{"formula": "CaZnSn", "sg": "F-43m", "case": "(110) surface, 11.7 Å film", "xc": "vdW-DF-cx", "DOS within ~0.2 eV of E_F [states/eV per atom]": 0.187}
{"formula": "Ag3Te2", "sg": "No. 113", "case": "(001)-oriented surface, 15.4-Å-thick slab", "xc": "BLYP", "DOS within ~0.2 eV of E_F [states/eV per atom]": 0.716}
{"formula": "In3Pt2Y2", "sg": "No. 12", "xc": "HSE06", "DOS within ~0.2 eV of E_F [states/eV per atom]": 0.591}
{"formula": "Sr2TcO4", "sg": "I4/mmm", "xc": "HLE17", "DOS within ~0.2 eV of E_F [states/eV per atom]": 0.368}
{"formula": "CaPtPdIn", "sg": "F-43m", "case": "(110) surface, 4.7 Å film", "xc": "r²SCAN+SOC", "remark": "doubtful", "DOS within ~0.2 eV of E_F [states/eV per atom]": 0.324}
{"formula": "SnRh2Y3", "sg": "No. 123", "case": "(101)-oriented surface, 9.7-Å-thick slab", "xc": "r2SCAN", "DOS within ~0.2 eV of E_F [states/eV per atom]": 0.557}
{"formula": "Rh3Cr", "sg": "No. 187", "xc": "HSE06", "DOS within ~0.2 eV of E_F [states/eV per atom]": 0.677, "⟨v_F⟩ [10⁵ m/s]": 5.660}
{"formula": "WNb3", "sg": "No. 166", "case": "(0001)-oriented surface, 4.6-Å-thick slab", "xc": "PBEsol", "DOS within ~0.2 eV of E_F [states/eV per atom]": 1.069}